First-principles data

According to DFT (PBEsol), Tl5BiSe4 [C2/m] has a formation energy of -0.33 eV atom⁻¹.
At the DFT (r2SCAN) level, a neutral W vacancy (site 4 of 4) in V5W11 [P4/mmm] (32-atom cell) shows a density of electronic states g(E) within roughly 0.4 eV on either side of the Fermi level of 0.631 states/eV per atom.
At the DFT (PBEsol) level, FeNi₆ intermetallic [#148] shows a density of electronic states g(E) within roughly 0.2 eV on either side of the Fermi level of 1.173 states/eV per atom, a DOS spin polarization near EF of -70.91 % and a maximum atom-resolved spin moment of 2.750 μ_B.
At the DFT (LDA) level, a neutral Cd vacancy (site 2 of 4) in Cd₄ZnSeTe₄ [#8] (30-atom cell, chemical potentials of the pure elements) (remark: doubtful: it includes the strain energy of another functional's geometry) shows a formation enthalpy of 2.73 eV.
According to DFT (r2SCAN), a neutral He interstitial in MgLa2Pd2 [P4/mbm] (30-atom cell) has a max. displacement of host atoms of 0.343 Å.
At the hybrid DFT (HSE06) level, BaSr₂Ag₃O₆ (barium strontium silver oxide) [#12] shows a computed electronic band gap of 0.00 eV.
According to DFT (PBEsol), a Bi-for-Sn substitution in Ba₅Al₅Sn intermetallic [#187] (site fraction 1/4) has a density of electronic states g(E) within roughly 0.4 eV on either side of the Fermi level of 0.435 states/eV per atom.
At the DFT (PBEsol) level, neutral antisite Nb on the Pd sublattice in Zr₂NbPd intermetallic [#123] (32-atom cell, chemical potentials of the pure elements) shows a formation enthalpy of 1.94 eV.